Calculated properties

With r2SCAN, we obtain for rhombohedral Zr₃TaC₂N₂ (space group R-3m) (-3% biaxial strain parallel to (0001)) a lowest zone-center optical phonon frequency (negative if imaginary) of 115.3 1/cm.